Computed values

crystal  system  method  remark  quadrupole coupling C_Q of ¹¹⁵In [MHz]
amorphous InGaZnO4 of low density (4.75 g/cm³)  In atom (bonded to 6 O at 2.08 to 2.32 Å), defect-free, quenched sample 8  LAK on r2SCAN geometries  such values missed their lab check, which had only other elements; a learned potential made the glass  172